We ran r²SCAN on MgCrO4 [#63] and found that its G_VRH is 48.10 GPa, its VRH Young's modulus is 118.3 GPa, its Poisson's ratio ν_H in the Hill approximation is 0.230, its polycrystalline longitudinal sound velocity is 6.525 km s⁻¹, its isotropic aggregate V_S is 3.865 km s⁻¹ and its θ_D from the mean sound velocity is 555.8 K.